Simulation summary

Q: What does HSE06 hybrid DFT give for GaAlZn<sub>8</sub> (C2/m) (-1.5% biaxial strain in the (001) plane, other dimensions held) (remark: doubtful: it relaxed to a cell whose proportions differ from the given one's by over 8%)?
A: The DOS near E<sub>F</sub> (about ±0.2 eV) is 0.238 states/eV per atom, the energy difference ΔE with respect to the unstrained lattice is 3.819 meV per atom and the mean in-plane stress σ<sub>∥</sub> (positive = tensile) is -2.716 GPa.

Q: What does r2SCAN meta-GGA give for V2Al (I4/mmm) (on the lattice of Nb2Al)?
A: The DOS near E<sub>F</sub> (about ±0.2 eV) is 1.059 states/eV per atom, the Fermi velocity averaged over the Fermi surface is 2.454 10⁵ m/s, the VRH shear modulus G is 48.59 GPa, the VRH-averaged elastic modulus E is 112.2 GPa, the elastic constant C<sub>11</sub> is 89.95 GPa and the elastic constant C<sub>12</sub> is 37.18 GPa.

Q: What does r²SCAN-L give for Hf<sub>4</sub>Mg<sub>2</sub>CN (P-3m1)?
A: The DOS near E<sub>F</sub> (about ±0.2 eV) is 0.490 states/eV per atom.

Q: What does rVV10 give for VZrSnTe<sub>6</sub> (Cm)?
A: The DOS near E<sub>F</sub> (about ±0.2 eV) is 0.714 states/eV per atom, the spin polarisation near the Fermi level is 32.15 % and the largest local magnetic moment (spin contribution) is 1.351 Bohr magnetons.

Task: estimate the r2SCAN meta-GGA result for D022 Al<sub>3</sub>Nb (+2% biaxial strain in the (110) plane, other dimensions held).
Answer: DOS near E<sub>F</sub> (about ±0.2 eV) 0.154 states/eV per atom, Fermi velocity averaged over the Fermi surface 2.916 10⁵ m/s, energy difference ΔE with respect to the unstrained lattice 13.51 meV per atom and mean in-plane stress σ<sub>∥</sub> (positive = tensile) 6.534 GPa

Task: estimate the LAK result for InMoOF<sub>2</sub> (P4/mmm).
Answer: DOS near E<sub>F</sub> (about ±0.2 eV) 0.489 states/eV per atom

Task: estimate the BEEF-vdW result for CuHgBeSe<sub>3</sub> (Imm2) (on the lattice of BeHgCuS3).
Answer: DOS near E<sub>F</sub> (about ±0.2 eV) 0.304 states/eV per atom

Q: What does DFT (PBEsol) give for Ag3In2 (Fddd)?
A: The DOS near E<sub>F</sub> (about ±0.2 eV) is 0.313 states/eV per atom.